We ran r²SCAN on Cu6Au3Zn (P21/m) and found that its mean Bader charge (Cu) is 0.19 e, its mean Bader charge (Au) is -0.48 e and its mean Bader charge (Zn) is 0.31 e.

When rhombohedral Ba2Pb(AsO4)2 (R-3m, no. 166) is calculated with r²SCAN, the electrons per atom (filled shells, Ba 5p) is 5.9, the band centre from the valence band top (filled shells, Ba 5p) is -10.47 eV, the electrons per atom (filled shells, Pb 6s) is 1.9, the band centre from the valence band top (filled shells, Pb 6s) is -5.20 eV, the electrons per atom (filled shells, Pb 6p) is 0.8 and the band centre from the valence band top (filled shells, Pb 6p) is -2.51 eV.

We ran r²SCAN on CaBeAsF (P4/nmm) and found that its mean Bader basin volume (Ca) is 12.3 Å³, its mean Bader basin volume (Be) is 2.6 Å³, its mean Bader basin volume (As) is 34.3 Å³ and its mean Bader basin volume (F) is 12.8 Å³.

We ran r2SCAN+rVV10 shifted to the HSE06 gap on monoclinic TlNpSe2Cl (P21/m, no. 11) and found that its calculated onset above band gap is 0.07 eV, its onset of direct absorption at 10 per μm is 2.54 eV, its direct absorption at 589 nm is 1.8 per μm and its efficiency of an ideal solar cell 0.5 μm thick by direct absorption is 23.5 %.

We ran r²SCAN on trigonal Ni2Zn (P-3m1, no. 164) and found that its formation energy is -0.1 eV/atom.

We ran r2SCAN+rVV10 on monoclinic Cs3Y2ScSe6 (C2/m, no. 12) and found that its energy above hull is 7 meV/atom, its cohesive energy is 4.60 eV/atom and its density is 4.91 g/cm³.

When cubic Mg3Ni2Al (Fd-3m, no. 227) is calculated with r²SCAN, the colour CIELAB (L*) is 86, the colour CIELAB (a*) is -4, the colour CIELAB (b*) is 9 and the colour CIELAB (C*) is 9.

When Pd2PtZn (P4/mmm) is calculated with r²SCAN, the interband ε2 (3 eV) is 11 and the interband ε2 (5 eV) is 6.2.

When trigonal Ra3EuTa2O9 (P-3m1, no. 164) is calculated with HSE06, the calculated band gap is 1.0 eV.

We ran r²SCAN on cubic LaFeAl3 (Pm-3m, no. 221) and found that its plasma frequency is 2.07 eV, its rms Fermi velocity is 3.69 ×10⁵ m/s and its resistivity times mean free path is 46.6 ×10⁻¹⁶ Ω m².

We ran r²SCAN on tetragonal HfZrRh6 (P4/mmm, no. 123) and found that its absorption of a small sphere in water (400 to 700 nm) is 12 μm²/μm³ and its absorption of a small sphere in water (700 to 1350 nm) is 3.3 μm²/μm³.

When tetragonal CsNa2Cd2Cl7 (I4/mmm, no. 139) is calculated with r2SCAN+rVV10 shifted to the HSE06 gap, the onset of direct absorption at 1 per μm is 4.26 eV, the calculated onset above band gap is 0.45 eV, the onset of direct absorption at 10 per μm is 5.69 eV, the direct absorption at 589 nm is 0.00 per μm and the efficiency of an ideal solar cell 0.5 μm thick by direct absorption is 0.0 %.